1. α-cristobalite SiO2(101) with 4.9 NH2 per nm², reaction Mo(CO)6 → Mo(CO)5* + CO, 1.63 nm² cell: rev-vdW-DF2//r2SCAN+rVV10 (remark: not checked against measurements; the slab has a lower form; the surface is metastable, as it has a lower form) ΔE, separated reactants → adsorbed products 0.08 eV, ΔE_rxn (separated reactants → separated products) 0.12 eV, ΔE_des (gaseous product) 0.04 eV
2. amorphous TiO2 with 4.1 OH/nm², reaction Ru(acac)2(CO)2 → Ru(acac)(CO)2* + acac* (Ru(acac)2(CO)2 = bis(acetylacetonato)dicarbonylruthenium), slab cell with a surface area of 1.46 nm²: optB88-vdW//r2SCAN+rVV10 (remark: not checked against measurements; one patch of a glass that a learned potential made) adsorbed-product state energy with respect to the isolated reactants (with annealing of the surface) -1.16 eV
3. Cu(111) (clean surface), reaction SiH3(NSi2H6) → SiH2(NSi2H6)* + H* at a full inhibitor layer of butanethiol (bound by BuSH → C4H9S* + ½ H2; 6.1 per nm²), less one molecule per cell,, slab cell with a surface area of 1.48 nm²: r2SCAN+rVV10 (remark: not checked against measurements) ΔE, separated reactants → adsorbed products -0.10 eV
4. disordered RuO2 adlayer on Ru(0001) with surface OH coverage of 3.8 per nm² (model of native RuOx on Ru), reaction O-H* + Ru(EtCp)2 → O-Ru(EtCp)* + EtCpH (Ru(EtCp)2 = bis(ethylcyclopentadienyl)ruthenium) at a full inhibitor layer of butanethiol (bound by BuSH + OH* → C4H9S* + H2O; 3.8 per nm²), less one molecule per cell,, slab cell with a surface area of 1.57 nm²: rev-vdW-DF2//r2SCAN+rVV10 (remark: not checked against measurements; its electronic state is in doubt; one patch of a glass that a learned potential made; the reference layer relaxed to a lower form) ΔE, separated reactants → adsorbed products 1.66 eV, ΔE_rxn (separated reactants → separated products) 1.73 eV
5. TiN(111) surface with 1 ML of NH at the lattice positions of the next N layer, reaction N-H* + HfCp(NMe2)3 → N-Hf(C5H5)(NMe2)2* + HNMe2 (HfCp(NMe2)3 = (cyclopentadienyl)tris(dimethylamido)hafnium), slab cell with a surface area of 0.93 nm²: rev-vdW-DF2//r2SCAN+rVV10 (remark: not checked against measurements) ΔE_rxn (separated reactants → separated products) -0.26 eV
6. native cobalt oxide, modelled as wurtzite CoO(0001) with 5.7 bridging OH/nm², reaction Ru(PhEt)(Et-chd) → Ru(PhEt)* + Et-chd (Ru(PhEt)(Et-chd) = (1-ethyl-1,4-cyclohexadiene)(ethylbenzene)ruthenium), slab cell with a surface area of 1.40 nm²: rev-vdW-DF2//r2SCAN+rVV10 (remark: not checked against measurements; this method nearly closes the oxide's gap) ΔE, separated reactants → adsorbed products -0.76 eV, ΔE_rxn (separated reactants → separated products) -0.15 eV, reaction energy from the separated reactants to the separated products, with the surface annealed -0.07 eV, ΔE_des (gaseous product) 0.61 eV
7. (-111) facet of monoclinic HfO2 bearing 2.3 terminal and 2.3 bridging hydroxyl (OH) groups per square nanometer, reaction MoOCl4 → MoOCl3* + Cl*, slab cell with a surface area of 1.31 nm²: ωB97M-V//r2SCAN+rVV10 (remark: not checked against measurements; other bonds change too) ΔE, separated reactants → adsorbed products -2.95 eV
8. OH- and H-passivated Si(100)-(2×1) with one of each on every dimer and the OH groups lined up on a single side of the row, reaction O-H* + Hf(MeCp)2Me(OMe) → O-Hf(MeCp)2(OMe)* + CH4 (Hf(MeCp)2Me(OMe) = methoxo(methyl)bis(methylcyclopentadienyl)hafnium), slab cell with a surface area of 1.18 nm²: ωB97M-V//r2SCAN+rVV10 (remark: not checked against measurements) ΔE, separated reactants → adsorbed products -2.87 eV, ΔE_rxn (separated reactants → separated products) -2.68 eV, ΔE_des (gaseous product) 0.19 eV
9. Mo(110) (clean surface), reaction C11H19O2* + H2 → Hthd + H* at a full inhibitor layer of 2,2,6,6-tetramethyl-3,5-heptanedione (enol) (bound by Hthd → C11H19O2* + ½ H2; 1.3 per nm²), slab cell with a surface area of 1.54 nm²: rev-vdW-DF2//r2SCAN+rVV10 (remark: r2SCAN+rVV10 missed its lab check on layers' densities and losses) ΔE, separated reactants → adsorbed products 0.22 eV, ΔE_rxn (separated reactants → separated products) 2.72 eV, ΔE_des (gaseous product) 2.50 eV
10. bare TiC(100), reaction Ru(tmm)(CO)3 → Ru(tmm)(CO)2* + CO* (Ru(tmm)(CO)3 = tricarbonyl(trimethylenemethane)ruthenium), 1.21 nm² cell: rev-vdW-DF2//r2SCAN+rVV10 (remark: not checked against measurements) adsorbed-product state energy with respect to the isolated reactants (with annealing of the surface) -1.13 eV
11. bare cubic TaN(100), distorted, reaction MoCl5 → MoCl4* + Cl* at a full inhibitor layer of 3-hexyne (bound by hexyne → C6H9* + ½ H2; 3.2 per nm²), 1.54 nm² cell: optB88-vdW//r2SCAN+rVV10 (remark: not checked against measurements; its electronic state is in doubt; the ideal slab's distortion is peculiar to this cell; the inhibitors move aside, over an unknown barrier) ΔE, separated reactants → adsorbed products 0.05 eV
12. amorphous WO3 with 4.1 OH per nm² (a model of tungsten's native oxide), reaction C4H10O3P* + H* → C4H10 + HO3P* at a full inhibitor layer of butylphosphonic acid (bound by BuPO3H2 + OH* → PC4H10O3* + H2O; 1.4 per nm²), 1.46 nm² cell: optB88-vdW//r2SCAN+rVV10 (remark: r2SCAN+rVV10 missed its lab check on layers' densities and losses; one patch of a glass that a learned potential made; other bonds change too) ΔE_rxn (adsorbed products) 0.75 eV, energy change of reaction, with the gaseous product released from the surface 1.28 eV, ΔE_des (gaseous product) 0.53 eV
13. amorphous Si3N4 with 4.3 F and 4.3 NH per nm², reaction Hf(MeCp)2Me(OMe) → Hf(MeCp)2(OMe)* + Me* (opening one of the surface's Si-N bonds; Hf(MeCp)2Me(OMe) = methoxo(methyl)bis(methylcyclopentadienyl)hafnium), 1.16 nm² cell: optB88-vdW//r2SCAN+rVV10 (remark: not checked against measurements; its edge-sharing tetrahedra may be unusually reactive; one patch of a glass that a learned potential made; the slab has a lower form) ΔE, separated reactants → adsorbed products -1.51 eV
14. (0001) surface of cobalt with all fcc hollow sites occupied by hydrogen atoms, reaction Ru(EtCp)2 → C14H17Ru* + H* (by C-H scission; Ru(EtCp)2 = bis(ethylcyclopentadienyl)ruthenium), slab cell with a surface area of 0.84 nm²: optB88-vdW//r2SCAN+rVV10 (remark: not checked against measurements) ΔE, separated reactants → adsorbed products 0.91 eV
15. W(110) (clean surface), reaction [C6H5N]H* + SiH3(NiPr2) → [C6H5N]SiH3* + HNiPr2 (SiH3(NiPr2) = (diisopropylamino)silane) at a full inhibitor layer of aniline (bound by aniline → C6H6N* + ½ H2; 2.7 per nm²), slab cell with a surface area of 1.48 nm²: r2SCAN+rVV10 (remark: not checked against measurements; other bonds change too) ΔE, separated reactants → adsorbed products -2.01 eV, ΔE_rxn (separated reactants → separated products) -1.61 eV
16. hydroxylated h-La2O3(0001) with 10.0 OH nm⁻², reaction Ru(dmbd)(CO)3 → Ru(dmbd)(CO)2* + CO (Ru(dmbd)(CO)3 = tricarbonyl(2,3-dimethylbutadiene)ruthenium), slab cell with a surface area of 1.20 nm²: ωB97M-V//r2SCAN+rVV10 (remark: not checked against measurements; the slab has a lower form; the surface has many forms, and lower ones may exist) ΔE, separated reactants → adsorbed products -0.37 eV, ΔE_rxn (separated reactants → separated products) -0.11 eV, ΔE_des (gaseous product) 0.26 eV
17. amorphous MoO3 with 4.1 OH/nm² (model of the native oxide on Mo), reaction O-H* + Ru(EtCp)2 → O-Ru(EtCp)* + EtCpH (Ru(EtCp)2 = bis(ethylcyclopentadienyl)ruthenium) at a full inhibitor layer of butanethiol (bound by BuSH + OH* → C4H9S* + H2O; 4.1 per nm²), less one molecule per cell,, slab cell with a surface area of 1.46 nm²: r2SCAN+rVV10 (remark: not checked against measurements; one patch of a glass that a learned potential made; other bonds change too) ΔE_rxn (separated reactants → separated products) 0.13 eV
18. hydroxylated monoclinic ZrO2(-111), with 4.5 bridging OH per nm², carrying the product of O-H* + Ru(EtCp)(dmpd) → O-Ru(EtCp)* + Hdmpd, reaction Ru(EtCp)* + H2 → RuH(EtCp)* + H* (with that H on an atom that held the fragment), slab cell with a surface area of 1.33 nm²: ωB97M-V//r2SCAN+rVV10 (remark: not checked against measurements; the reference surface relaxed to a lower form; the surface rearranged as it relaxed) ΔE, separated reactants → adsorbed products -1.02 eV
19. amorphous Al2O3 surface with 7.2 F atoms per nm², reaction RuCp2 → Ru(C5H5)* + C5H5* (RuCp2 = bis(cyclopentadienyl)ruthenium), slab cell with a surface area of 1.11 nm²: ωB97M-V//r2SCAN+rVV10 (remark: not checked against measurements; a structure isn't fully relaxed; one patch of a glass that a learned potential made; the slab has a lower form) ΔE, separated reactants → adsorbed products 1.74 eV
20. 4H-SiC(0001):H (one Si–H bond per topmost Si), reaction Si-H* + Ru(PhEt)(Et-chd) → Si-Ru(Et-chd)(PhEt·H)* (Ru(PhEt)(Et-chd) = (1-ethyl-1,4-cyclohexadiene)(ethylbenzene)ruthenium), slab cell with a surface area of 0.98 nm²: HSE06-D3(BJ)//r2SCAN+rVV10 (remark: not checked against measurements; on the hexagonally stacked one of this polytype's two terraces) ΔE, separated reactants → adsorbed products 1.46 eV
21. Si0.5Ge0.5(100)-(2×1), with one H on each dimer atom, reaction Ge-H* + B2H6 → Ge-B2H5* + H2, 1.22 nm² cell: optB88-vdW//r2SCAN+rVV10 (remark: not checked against measurements; one random arrangement of the alloy; other bonds change too) ΔE, separated reactants → adsorbed products -0.15 eV, ΔE_rxn (separated reactants → separated products) -0.08 eV, ΔE_des (gaseous product) 0.07 eV
22. GaN(0001) with 75% of the surface Ga atoms bearing OH and 25% bearing H2O, reaction O-H* + MoF6 → O-MoF5* + HF, slab cell with a surface area of 1.05 nm²: ωB97M-V//r2SCAN+rVV10 (remark: not checked against measurements; the polar slab has an unscreened field; the slab has a lower form) ΔE, separated reactants → adsorbed products -1.16 eV, ΔE_rxn (separated reactants → separated products) -0.46 eV, reaction energy from the separated reactants to the separated products, with the surface annealed -0.88 eV, ΔE_des (gaseous product) 0.70 eV
23. hydroxylated wz-ZnO(0001) slab with a bridging OH surface density of 5.6 nm⁻², reaction MoCl5 → MoCl4* + Cl* at a full inhibitor layer of aniline (bound by aniline + OH* → C6H6N* + H2O; 4.9 per nm²), less one molecule per cell,, slab cell with a surface area of 1.44 nm²: optB88-vdW//r2SCAN+rVV10 (remark: not checked against measurements; in the adsorbed product the ligand only bridges to the surface; other bonds change too; the inhibitors move aside, over an unknown barrier; the polar slab has an unscreened field) ΔE, separated reactants → adsorbed products -1.04 eV
24. Ru(0001) (clean surface), reaction [C6H6N]* + Hf(MeCp)2Me2 → Me* + [C6H6N]Hf(MeCp)2Me* (Hf(MeCp)2Me2 = dimethylbis(methylcyclopentadienyl)hafnium) at a full inhibitor layer of aniline (bound by aniline → C6H6N* + ½ H2; 1.9 per nm²), less one molecule per cell,, slab cell with a surface area of 1.57 nm²: optB88-vdW//r2SCAN+rVV10 (remark: not checked against measurements) ΔE, separated reactants → adsorbed products -1.69 eV